SmAc3Be4O10 [P1] by r2SCAN => ΔE<sub>f</sub> -3.3 eV atom⁻¹
orthorhombic Nb<sub>2</sub>CH<sub>2</sub> [Fdd2] by r2SCAN => ΔE<sub>f</sub> -0.4 eV atom⁻¹
orthorhombic lead vanadium oxide (PbVO<sub>3</sub>) [Pnma] by r2SCAN+U => maximum atomic magnetic moment μ<sub>max</sub> 0.73 μB, saturation magnetic polarisation J<sub>s</sub> 0.14 T, E(lowest non-FM order) − E(FM) 1 meV per magnetic atom
tetragonal lithium copper tantalum sulfide (LiCu<sub>2</sub>TaS<sub>4</sub>) [P-42m] by r2SCAN => ΔE<sub>f</sub> -0.9 eV atom⁻¹